Calculated properties

Q: What does PET-OMat-S (machine-learned potential) give for a neutral vacant silver site (Va(Ag)) in AgSe [F-43m] (Ag-rich environment, 32 atoms per supercell)?
A: The E_form is 1.30 eV.

Q: What does DFT (r2SCAN) give for neutral antisite tantalum on the niobium sublattice (Ta(Nb)) in CN2Nb2Ta [Immm] (supercell size: 30 atoms, reference: pure elements) (remark: doubtful: the cells may differ in a second way, such as a distortion that only some of them made, so their differences needn't come from the stated change)?
A: The E_form is 0.02 eV.